We ran HSE06 on r2SCAN+rVV10 geometries on monolayer GaSe-type AlS on a polar monolayer of α-In2Se3-type Ga2S3 (1×1 on 1×1 cells, the polar layer strained to fit, the polar layer's dipole towards GaSe-type AlS, which lies on its fourfold side) (remark: not checked against measurements) and found that its conduction band offset (GaSe-type AlS's edge minus the polar layer's) is -0.896 eV and its conduction band edge of GaSe-type AlS relative to the vacuum below the polar layer is -5.633 eV.

When the homogeneous gas-phase protolytic reaction between W(OH)3F3 and H2O producing W(OH)4F2 and HF is calculated with ωB97X-D3(BJ), the W-O distance (new bond in the first product) is 1.89 Å, the W-O Mayer bond order (new bond in the first product) is 1.19, the Hirshfeld charge on the W in the first product is 0.90 e, the H-F distance (new bond in the second product) is 0.93 Å and the H-F Mayer bond order (new bond in the second product) is 0.97.

When diamond(100)-(2×1), with one H on each dimer atom, after adsorbing 3.0 HF per nm² (1.01 nm² cell) is calculated with rev-vdW-DF2//r2SCAN+rVV10 (remark: a rebuilt layer, which a real surface needn't reach; r2SCAN+rVV10 missed its lab check on level shifts), the shift of the vacuum level from the unmodified surface (against the potential deep in the slab) is 0.75 eV.

We ran DD-PBE0 on r2SCAN geometries on an additional cobalt atom in the amorphous As2Se3 matrix (defect charge +2, E_F at mid-gap, mean over cells (lowest-energy site in each)) (remark: not checked against measurements; a learned potential made the glass; the guest binds to a flaw of the glass in some cells) and found that its solution energy (against a free Co atom) is -3.52 eV.

When a surface Ti atom (bonded to 5 N, and to C of the adsorbate; 0.1 Å below the adsorbate-free surface's top heavy atom) beside the adsorbed product of the step CCTBA → CO* + C11H10Co2O5* (CCTBA dissociates at its Co-C bond) on bare TiN(100) (coverage 0.86 per nm²) is calculated with r2SCAN+rVV10 (remark: the product may have lower forms), the shortest bond length Ti-N is 2.11 Å, the longest bond length Ti-N is 2.14 Å and the bond length Ti-C (to the adsorbate) is 2.18 Å.

We ran r2SCAN on an additional gallium atom in the amorphous Ru50Zr50 matrix (starting positions at the largest voids, after relaxation, mean over sites) (remark: a learned potential made the glass) and found that its Bader charge of Ga (at rest) is -0.58 e, its Bader volume of Ga (at rest) is 17.8 Å³, its magnetic moment of Ga (at rest) is 0 μB and its distance from Ga to its nearest atom (at rest) is 2.54 Å.

When a F-for-C substitution paired with a vacant C site (F_{C}–Va_{C}) in 4H-SiC (No. 186) (on two quasi-cubic C lattice sites, total spin moment 0 μB in the +3 charge state and 1 μB in the +2 charge state, a metastable rather than ground state in the +3 charge state) is calculated with HISS (remark: this method missed its lab check), the transition level above valence band (+3/+2) is 1.25 eV and the transition level below conduction band (+3/+2) is 2.43 eV.

When a Li-for-Si substitution (Li_{Si}) in NbSi2 (No. 180) (chemical potentials bounded by the elemental phases or spontaneous vacancy formation, competing compounds not considered) is calculated with RPBE on r2SCAN geometries (remark: not checked against measurements), the solution energy (Nb-rich, Li from bulk Li) is 0.32 eV and the solution energy (Si-rich, Li from bulk Li) is 1.11 eV.